DFT results

boron-containing Σ = 13 (431)[-111] symmetrical tilt boundary in body-centred cubic W, 0.98 solute atoms/nm²; r2SCAN meta-GGA (remark: this method missed its lab check); segregation energy at the most stable site, relative to the most stable site in bulk W (negative = bound) -3.31 eV